product complex of the gas-phase protolysis Ru(dmpd)2 + N2H4 → Ru(NH2NH)(dmpd) + Hdmpd, singlet; Hdmpd: 2,4-dimethyl-1,3-pentadiene, dmpd: 2,4-dimethylpentadienyl
functional: ωB97X-D3(BJ)
H–C separation for the bond created by the reaction: 1.10 Å
Mayer bond order (MBO) of the H–C bond created during the reaction: 0.94

an intermediate of the gas-phase protolysis Ru(CH2CHCH2)2(cod) + HI → Ru(CH2CHCH2)(cod)I + CH3CHCH2, singlet, whose only reacting bonds are the old Ru-C and the new H-C; cod: 1,5-cyclooctadiene
functional: ωB97X-D3(BJ)
H–C separation for the bond created by the reaction: 1.18 Å
Mayer bond order (MBO) of the H–C bond created during the reaction: 0.69